Calculated properties

Task: estimate the r2SCAN result for bismuth telluride (Bi3Te4) [#166].
Answer: α²F-weighted log-average phonon energy from r2SCAN 4.5 meV, London magnetic penetration depth of the defect-free crystal from r2SCAN 94 nm, r2SCAN superconducting coherence length in the clean limit 53 nm, relative spread of the superconducting gap Δ_k across the Fermi surface in r2SCAN 34 % and r2SCAN product λ⟨ω²⟩ of EPC constant and mean square phonon frequency 57 meV²

Q: What does r2SCAN give for Ba2ZnTeO6 [C2/m]?
A: The volume is 14 Å3/atom.

Task: estimate the Boltzmann equation in r2SCAN+rVV10, with Sb's mass set to 35.6 result for Sr3SbBO3 [#194] (temperature: 300, mass of: Sb, mass: 35.6).
Answer: relative coherence contribution to the lattice thermal conductivity at room temperature (BTE, r2SCAN, one element's mass changed) 3.36 %, four-phonon scattering fraction for heat-carrying modes at room temperature from the Boltzmann transport equation with r2SCAN and an altered atomic mass for one element 5.6 %, phonon MFP at 50% κ_L accumulation at room temperature from the r2SCAN BTE with the atomic mass of one element modified 51.2 nm, κ_L along a at room temperature (BTE, r2SCAN, one element's mass modified) 3.74 W m-1 K-1, r2SCAN lattice thermal conductivity κ_lat in the b direction at room temperature from the Boltzmann transport equation with one element's mass altered 3.74 W m-1 K-1 and κ_ph ∥ c (300 K, phonon BTE, DFT-r2SCAN, modified mass for one element) 3.33 W m-1 K-1

Q: What does Meep, on r2SCAN give for bismuth platinum selenide (BiPtSe) [#198]?
A: The photomask dense-line image contrast is 94.3 % and the two-pitch best-focus delta of the mask is 8.7 nm.

Q: What does r2SCAN give for titanium tin oxide (Ti3Sn7O20) [#65]?
A: The bulk modulus K is 213 GPa.

Task: estimate the Boltzmann equation in r2SCAN+U result for CuCrO4 [P-1] (remark: without scattering by spins).
Answer: κ_L,max/κ_L,min at room temperature from the r²SCAN+U phonon BTE 3.77, smallest principal value of the lattice thermal conductivity tensor at room temperature from the Boltzmann transport equation with r²SCAN+U 1.79 W m-1 K-1 and average κ_lat (r2SCAN+U, 300 K) 4.50 W m-1 K-1

Task: estimate the HSE06 result for barium yttrium protactinium oxide (Ba2YPaO6) [#225].
Answer: computed electronic band gap 5.5 eV

Task: estimate the HSE06 result for actinium iridium oxide (Ac6IrO12) [#148].
Answer: computed electronic band gap 2.3 eV

Task: estimate the r2SCAN0 result for barium zinc gallium fluoride (BaZnGaF7) [#14].
Answer: high-frequency dielectric constant 2.23, lowest optical phonon frequency at Γ 35 cm^-1 and ω_max(Γ) with LO–TO splitting 592 cm^-1

Q: What does r2SCAN give for pyrochlore Dy2Ti2O7?
A: The mass density is 6.90 g/cm³ and the E_compound − E_competing phases is 14 meV atom⁻¹.
In the lab, it shows a density of 6870 kg/m³.

Task: estimate the HSE06 result for chalcopyrite MgGeP2.
Answer: computed electronic band gap 2.1 eV
As measured, MgGeP2 (sphalerite, F-43m) has a band gap of 2.0 eV.

Task: estimate the r2SCAN result for Heusler ScPd2In [Fm-3m].
Answer: volume 17 Å3/atom

Task: estimate the r2SCAN+U result for FeOBr [#59].
Answer: computed electronic band gap 1.7 eV

Task: estimate the phonons alone in r2SCAN, at 300 K result for scandium magnesium oxide (Sc2MgO) [#194] (spin-orbit: if heavy).
Answer: phonon contribution to the electrical resistivity at room temperature at the r2SCAN level, with any spin-orbit coupling (SOC) correction included 27.04 μΩ cm and electron mean free path λ at room temperature (r2SCAN, with any SOC correction) 7.8 nm

Q: What does Boltzmann equation in r2SCAN+rVV10 give for CdAlSbSe [R3m]?
A: The relative coherence contribution to the lattice thermal conductivity at room temperature (BTE, r2SCAN) is 1.00 %, the κ_L,max/κ_L,min at room temperature (r2SCAN, BTE) is 1.21, the lattice thermal conductivity along the least conductive direction at room temperature (BTE, r2SCAN) is 7.72 W m-1 K-1, the mean phonon Γ/ω at room temperature (r2SCAN BTE) is 1.10 % and the direction-averaged lattice contribution to the thermal conductivity at room temperature from Boltzmann transport theory at the r2SCAN level is 8.82 W m-1 K-1.

Task: estimate the HSE06 with spin-orbit coupling result for Tl3S2 [Pm].
Answer: HSE06+SOC band gap indirectness (E_dir − E_g) 0.48 eV, valley splitting Δ_v of the valence band edge at the HSE06 level 0.000 meV and proportion of Rashba-type spin texture at the CB edge calculated with HSE06 85 %

Q: What does Meep, on r2SCAN give for the Sc-Hf-Sn compound ScHfSn [#129]?
A: The wire grid polarizer contrast ratio at 365 nm is 20.4 dB and the wire-grid polarizer transmittance at 365 nm is 65 %.

Q: What does perturbation theory (r2SCAN) give for chalcopyrite MgSnAs2 [I-42d] (temperature: 900, bands: hse06, carriers: electrons, doping: 19)?
A: The electronic dielectric constant supplied to AMSET is 9.7.

Task: estimate the r2SCAN result for zinc beryllium selenide (ZnBe3Se4) [#160].
Answer: lattice contribution to the thermal conductivity along a at room temperature (Boltzmann transport, r2SCAN functional) 31.85 W m-1 K-1, lattice thermal conductivity along the b axis at room temperature (BTE, r2SCAN) 31.85 W m-1 K-1, c-axis lattice thermal conductivity at room temperature from the Boltzmann transport equation with r2SCAN 18.28 W m-1 K-1, phonon MFP at 50% of cumulative κ_L at room temperature from the Boltzmann transport equation with r2SCAN 100.0 nm, isotope-pure κ_ph at room temperature, averaged over directions (BTE, r2SCAN) 32.24 W m-1 K-1 and τ_4ph⁻¹/τ_tot⁻¹ for heat-carrying modes (r2SCAN-BTE, T = 300 K) 8.5 %

Task: estimate the the Boltzmann equation for a metal (r2SCAN, scaled by Ziman's formula, with PBEsol's spin-orbit correction) result for tantalum nickel arsenide (Ta2NiAs) [#11].
Answer: phonon-limited resistivity at 77 K from the Ziman formula (r2SCAN, including any spin-orbit correction) 7.35 μΩ cm

Q: What does Boltzmann transport at a constant relaxation time (r2SCAN's bands fitted to HSE06's, with spin-orbit coupling) give for In7AlAs8 [F-43m] (temperature: 900, bands: hse06)?
A: The Seebeck coefficient α (no doping, 900 K) is -262 μV K⁻¹.

Task: estimate the Eliashberg theory (on r2SCAN's linear response, with PBEsol's spin-orbit correction) result for tantalum niobium carbide (Ta3NbC4) [#65].
Answer: electronic heat capacity coefficient calculated with r2SCAN, after any correction for spin-orbit interaction 11.12 mJ/(mol K²), anisotropic Eliashberg T_c (r2SCAN, with any spin-orbit correction) 11.9 K, EPC constant λ 0.93, T_c (isotropic Migdal–Eliashberg) 11.9 K, r2SCAN pairing gap variation over the Fermi surface, with spin-orbit correction if any 25 % and defect-free London length λ_L calculated with r2SCAN, including the spin-orbit correction if any 37 nm

Task: estimate the anisotropic Eliashberg theory in r2SCAN result for holmium hafnium boride (HoHfB4) [#191].
Answer: r2SCAN superconducting critical temperature from the anisotropic Eliashberg equations 0.0 K

Task: estimate the r2SCAN result for NiZnSb [F-43m].
Answer: lowest principal value of ρ_e-ph at room temperature from the r2SCAN functional 7.71 μΩ cm, resistivity anisotropy ρ_max/ρ_min (r2SCAN) 1.00, electrical resistivity due to phonon scattering at 77 K, calculated with Ziman's formula and the r2SCAN functional 1.28 μΩ cm, r2SCAN phonon-limited TCR at room temperature 0.358 % per K, electron transport lifetime τ_tr at room temperature (Drude model, r2SCAN) 13.8 fs and unscreened plasma frequency ω_p from the r²SCAN functional 6.78 eV

Task: estimate the r2SCAN result for molybdenum manganese boride (Mo2MnB2) [#127].
Answer: volume 11 Å3/atom

Task: estimate the r2SCAN result for kappa-Zr9Mo4B.
Answer: net magnetization 0.0 μB per atom

Task: estimate the Boltzmann equation in r2SCAN result for gasparite-(La) (LaAsO4).
Answer: relative coherence contribution to the lattice thermal conductivity at room temperature (BTE, r2SCAN) 13.82 %, κ_L,max/κ_L,min at room temperature (r2SCAN, BTE) 1.30, lattice thermal conductivity along the least conductive direction at room temperature (BTE, r2SCAN) 2.39 W m-1 K-1, mean phonon Γ/ω at room temperature (r2SCAN BTE) 2.29 % and average lattice thermal conductivity at room temperature (r2SCAN) 2.67 W m-1 K-1

Task: estimate the r2SCAN result for thallium mercury telluride (Tl5Hg2Te5) [#12].
Answer: mass density 8.12 g/cm³, E_compound − E_competing phases 27 meV atom⁻¹, cohesive energy 2.16 eV/atom and density of states at the Fermi level 0.27 per eV per atom

Q: What does r2SCAN+U, with HSE06's ε∞ give for gadolinium molybdenum oxide (Gd2Mo4O15) [#2]?
A: The ω_max(Γ) with LO–TO splitting is 1026 cm^-1 and the largest principal refractive index is 1.95.

Q: What does r2SCAN give for strontium tin nitride (Sr9Sn3N2) [#164] (remark: without scattering by electrons or spins; metallic, and in good metals electrons carry most of the heat; the lattice part leaves out scattering by electrons, so may be too high)?
A: The lattice contribution to the thermal conductivity along a at room temperature (Boltzmann transport, r2SCAN functional) is 1.23 W m-1 K-1, the lattice thermal conductivity along the b axis at room temperature (BTE, r2SCAN) is 1.23 W m-1 K-1, the c-axis lattice thermal conductivity at room temperature from the Boltzmann transport equation with r2SCAN is 1.02 W m-1 K-1, the isotope-pure κ_ph at room temperature, averaged over directions (BTE, r2SCAN) is 1.16 W m-1 K-1 and the lattice contribution to the thermal conductivity at room temperature, maximized over direction (Boltzmann equation, r2SCAN functional) is 1.23 W m-1 K-1.

Q: What does HSEsol give for cesium magnesium phosphide (CsMg4P3) [#123]?
A: The total (electronic + ionic) dielectric constant is 12.

Q: What does r2SCAN+rVV10 give for ThGeO4 [#88]?
A: The net magnetization is 0.0 μB per atom.